DFT results

OH-terminated amorphous SiO2 (4.1 OH nm⁻²), C atom (in C3H10N, which has no bond to the surface; bonded to 2 H, N and C) of reacted HNEtMe (turned into C3H10N (with H from the slab, with no bond to the surface)), θ = 0.69 nm⁻² by PBEsol ΔSCF on r²SCAN+rVV10 geometries (remark: not checked against measurements; one small patch, and a learned potential made the glass; the surface is metastable, as it has a lower form; other products may be lower) -> core-level C 1s binding-energy shift (relative to C bonded to 2 H, N and C in gaseous HNEtMe) 0.68 eV